Computed values

fluorinated monoclinic HfO2(-111) surface (18.3 F/nm²), surface Hf atom (bonded to 3 O and 5 F; 2.1 Å below the adsorbate-free surface's top heavy atom) beside intact adsorbed HfCl4, θ = 0.76 nm⁻² by r²SCAN on r²SCAN+rVV10 geometries (remark: the surface is metastable, as it has a lower form; partly dissociated, with a bond stretched by over 18%; a bond of the surface opens) => Bader charge on Hf in the ground state 2.74 e, net Bader charge of the core-ionized hafnium atom, core-hole charge included 2.92 e